Simulation summary

## OH-terminated α-cristobalite SiO2(101) bearing 4.9 single Si–OH groups per square nanometer, O atom (in C4H9AlO; bonded to C and Al; accepting an H bond from O) of the adsorbed product of the step O-AlMe(OiPr)* + H → O-AlMe(OCMe2)* + H2 (earlier: AlMe2(OiPr) monomer binds at O-H and loses Me as CH4), 0.61 nm⁻² coverage
PBEsol ΔSCF on r²SCAN+rVV10 geometries results
remark: not checked against measurements; the product may have lower forms
O 1s BE shift (ref. O bound to C and Al in DMAI vapor): 0.27 eV

## CH3CH2OH* → CH2CH2OH* + H* on Mo(110)
RPBE//rev-vdW-DF2 results
remark: not checked against measurements
reaction energy with each species adsorbed separately: -0.18 eV

## rock salt AlN with In on 25% of the cation sites, stress-free, one quasi-random Al36In12N48 cell
GGA-PBEsol results
remark: the same calculation in r2SCAN+rVV10 missed its lab check
relative energy (wurtzite phase = 0): 445.3 meV per formula unit

## dissociation of adsorbed CH2N into adsorbed HCN and H on the Al/Rh-terminated RhAl(110) surface
r²SCAN+rVV10//rev-vdW-DF2 results
remark: not checked against measurements
reaction energy with each species adsorbed separately: 0.12 eV